According to transition-state theory on r²SCAN+rVV10, isopropoxodimethylaluminium adsorbed on amorphous Si$_{3}$N$_{4}$ with surface densities of 4.3 NH$_{2}$ and 4.3 NH per nm² (10 Pa gas pressure, 1.16 nm² cell) (remark: not checked against measurements; one patch of a glass that a learned potential made; the slab has a lower form) has a log10 of the equilibrium site occupancy (fraction of sites) by the intact molecule at 250 °C, neglecting reactions of 0.0. At the transition-state theory on rev-vdW-DF2//r²SCAN+rVV10 level, H2O adsorbed on a full inhibitor layer of methanethiol (bound by MeSH → CH3S* + ½ H2; 6.1 per nm²) on bare copper(111) (10 Pa gas pressure, 1.48 nm² cell) (remark: r2SCAN+rVV10 missed its lab check on layers' densities and losses) shows a log10 of the equilibrium site occupancy (fraction of sites) by the intact molecule at 250 °C, neglecting reactions of -8.0. At the transition-state theory on rev-vdW-DF2//r²SCAN+rVV10 level, trimethylaluminium adsorbed on a full inhibitor layer of bis(dimethylamino)dimethylsilane (bound by SiMe2(NMe2)2 → SiC4H12N* + C2H6N*; 1.3 per nm²) on bare tungsten(110) (10 Pa gas pressure, 1.48 nm² cell) (remark: not checked against measurements; with estimated vibrations) shows a log10 of the equilibrium site occupancy (fraction of sites) by the intact molecule at 250 °C, neglecting reactions of -8.2. At the transition-state theory on optB88-vdW//r²SCAN+rVV10 level, MoCl5 adsorbed on a full inhibitor layer of pivalic acid (bound by tBuCOOH + OH* → C5H9O2* + H2O; 3.6 per nm²) on OH-terminated amorphous Al$_{2}$O$_{3}$ (7.2 OH nm⁻²) (10 Pa gas pressure, 1.11 nm² cell) (remark: not checked against measurements; one patch of a glass that a learned potential made; the slab has a lower form; with estimated vibrations) shows a log10 of the equilibrium site occupancy (fraction of sites) by the intact molecule at 400 °C, neglecting reactions of -9.3. According to transition-state theory on rev-vdW-DF2//r²SCAN+rVV10, MoCl5 adsorbed on a full inhibitor layer of pyridine (bound by pyridine → C5H4N* + H*; 3.8 per nm²) on bare C54 TiSi$_{2}$(001) surface (10 Pa gas pressure, 1.57 nm² cell) (remark: not checked against measurements; the slab has a lower form; with estimated vibrations) has a log10 of the equilibrium site occupancy (fraction of sites) by the intact molecule at 400 °C, neglecting reactions of -0.1. At the transition-state theory on r²SCAN+rVV10 level, (dimethylamino)trimethylsilane adsorbed on HfO$_{2}$ (amorphous, 6.7 surface F per nm²) (10 Pa gas pressure, 1.19 nm² cell) (remark: not checked against measurements; one patch of a glass that a learned potential made; the slab has a lower form) shows a log10 of the equilibrium site occupancy (fraction of sites) by the intact molecule at 250 °C, neglecting reactions of -1.4. At the transition-state theory on rev-vdW-DF2//r²SCAN+rVV10 level, HfCl4 adsorbed on Si$_{0.5}$Ge$_{0.5}$(100)-2×1 surface with one hydrogen atom bonded to each end of every dimer (10 Pa gas pressure, 1.22 nm² cell) (remark: not checked against measurements; one random arrangement of the alloy) shows a log10 of the equilibrium site occupancy (fraction of sites) by the intact molecule at 250 °C, neglecting reactions of -8.9. At the transition-state theory on r²SCAN+rVV10 level, (1,3-cyclohexadiene)(p-cymene)ruthenium adsorbed on a full inhibitor layer of bis(dimethylamino)dimethylsilane (bound by SiMe2(NMe2)2 → SiC6H17N2* + ½ H2; 1.9 per nm²) on bare ruthenium(0001) (10 Pa gas pressure, 1.57 nm² cell) (remark: not checked against measurements; with estimated vibrations) shows a log10 of the equilibrium site occupancy (fraction of sites) by the intact molecule at 250 °C, neglecting reactions of -8.4. According to transition-state theory on r²SCAN+rVV10, HfCl4 adsorbed on a full inhibitor layer of trimethoxy(propyl)silane (bound by Si(nPr)(OMe)3 + H* → SiC5H13O2* + CH4O; 2.3 per nm²), less one molecule per cell, on hydroxylated m-ZrO$_{2}$($\bar{1}$11) surface (4.5 bridging OH/nm²) (10 Pa gas pressure, 1.33 nm² cell) (remark: not checked against measurements; with estimated vibrations) has a log10 of the equilibrium site occupancy (fraction of sites) by the intact molecule at 250 °C, neglecting reactions of 0.0. At the transition-state theory on optB88-vdW//r²SCAN+rVV10 level, dimethylbis(methylcyclopentadienyl)hafnium adsorbed on a full inhibitor layer of (dimethylamino)trimethylsilane (bound by SiMe3(NMe2) + H* → SiC3H9* + C2H7N; 2.8 per nm²), less one molecule per cell, on OH-terminated amorphous SiO$_{2}$ (4.1 OH nm⁻²) (10 Pa gas pressure, 1.45 nm² cell) (remark: not checked against measurements; one patch of a glass that a learned potential made; the slab has a lower form; with estimated vibrations) shows a log10 of the equilibrium site occupancy (fraction of sites) by the intact molecule at 250 °C, neglecting reactions of -4.5. According to transition-state theory on rev-vdW-DF2//r²SCAN+rVV10, GaCl3 adsorbed on bare (100) face of TiN (10 Pa gas pressure, 1.16 nm² cell) (remark: not checked against measurements; the adsorbed molecule has a nearly broken bond) has a log10 of the equilibrium site occupancy (fraction of sites) by the intact molecule at 250 °C, neglecting reactions of 0.0. According to transition-state theory on rev-vdW-DF2//r²SCAN+rVV10, TiCl4 adsorbed on amorphous TiO2 with 4.1 OH per nm² (1.46 nm² cell, gas at 10 Pa) (remark: not checked against measurements; one patch of a glass that a learned potential made; the adsorbed molecule has a nearly broken bond) has a log10 of the equilibrium site occupancy (fraction of sites) by the intact molecule at 250 °C, neglecting reactions of -2.7.